H₂Cd₂O₂BrCl (P3m1), (11-20) facet, film thickness 5.5 Å by PBEsol => film thickness (nucleus to nucleus) 6.048 Å, separation of the closest pair of atoms 0.975 Å